slab model of the tetragonal Hf0.5Zr0.5O2 (101) surface (P42/nmc, free-standing, 6 cation layers), indexed on a 3.6 × 3.6 × 5.2 Å cell, Hf and Zr in alternate planes, bare, doped with 2 In for Hf and 1 O vacancy per 45 Å² cell, dopants in the middle layers by r2SCAN+rVV10 (remark: not checked against measurements; the doped film is only metastable) -> avg. effective CN of In 6.15, average In bond length 2.216 Å, average Bader charge of In 2.01 e, shortest In–In distance 3.61 Å, min. V_O–In spacing 4.15 Å, mean change of the bond vectors well away from the dopants 0.13 Å